First-principles data

compound, case, functional, remark, result
bare (0001) face of ruthenium, "reaction Rh(acac)3 → C15H20O6Rh* + H* (by C-H scission; Rh(acac)3 = tris(acetylacetonato)rhodium) at a full inhibitor layer of (dimethylamino)trimethylsilane (bound by SiMe3(NMe2) → SiC5H14N* + ½ H2; 1.9 per nm²), less one molecule per cell,, 10 Pa gas pressure, 1.57 nm² cell", transition-state theory on rev-vdW-DF2//r²SCAN+rVV10, not checked against measurements; a higher saddle may lie on the way; an unconfirmed saddle; with estimated vibrations, Arrhenius activation energy of the reaction from the adsorbed state (250 °C) 0.22 eV; log10 of the rate constant of the reaction from the adsorbed state in s⁻¹ (250 °C) 11.0; log10 of the reverse rate constant in s⁻¹ (250 °C) 6.6; log10 of the reaction probability per collision (250 °C) 0.0
amorphous HfO2 with 6.7 OH per nm², "reaction HfCl4 → HfCl3* + Cl* at a full inhibitor layer of pinacolborane (bound by HBpin + H* → BC6H12O2* + H2; 3.3 per nm²), 1.19 nm² cell, gas at 10 Pa", transition-state theory on HSE06-D3(BJ)//r²SCAN+rVV10, "not checked against measurements; from a constrained structure, not a true saddle; one patch of a glass that a learned potential made; the top may be a constrained point on the way into the layer; with estimated vibrations", log10 of the rate constant of the reaction from the adsorbed state in s⁻¹ (250 °C) -20.5